Simulation summary

Hg2Sn2Bi3As [C2] | HSE (remark: doubtful: it includes the strain energy of another functional's geometry) | ΔHf: 0.05 eV per atom
LaY₅Sc₂O₁₂ [P1] | DFT-LDA (remark: doubtful: it includes the strain energy of another functional's geometry) | ΔHf: -3.92 eV per atom